Computed values

Formula, Symmetry, Theory, Remark, Enthalpy of mixing ΔH_mix from the P4/mmm end members Fe₃Co₂Ni and Fe₃Co₂Pd [meV/atom]
Fe6Co4NiPd, I4/mmm, PW91, doubtful: it includes the strain energy of another functional's geometry, 16.19